Calculated properties

[PBEsol on HSE06 geometries] wurtzite ZnO (space group P63mc), Cu on Zn's site next to a vacancy of Zn, charge 0, spin 3/2, about C1 symmetry, nucleus: Zn with 4 O at 1.94 to 2.01 Å, 3.18 Å from the atom with the most spin (remark: another electronic state than HSE06's; sensitive to the k-mesh): C_Q(⁶⁷Zn) = 7.61 MHz, Voronoi spin population of the atom = 0.025 electrons
[DD-PBE0 on HSE06 geometries] monoclinic ZnGaInO4 (space group P2/m), vacancy-Al pair (VZn–AlZn), Ga and Zn ordered in rows, charge 0, spin 1/2, about C1 symmetry, nucleus: Zn with 4 O at 1.97 to 2.00 Å, 2.0 Å from the atom with the most spin (remark: this charge is never the stable one): C_Q(⁶⁷Zn) = 10.3 MHz, Voronoi spin population of the atom = 0.001 electrons